Sr2SmSbO6 in P21/c, at 600 K; DFT-r2SCAN; lattice component of thermal conductivity (κl) 1.7 W/mK; isotopically pure lattice thermal conductivity 1.7 W/mK; κL at 100 nm grain size 1.5 W/mK; phonon thermal diffusivity Dph 0.63 mm²/s; CV 2.69 MJ/(m³ K); heat-capacity-weighted anharmonic linewidth-to-frequency ratio in percent 6.4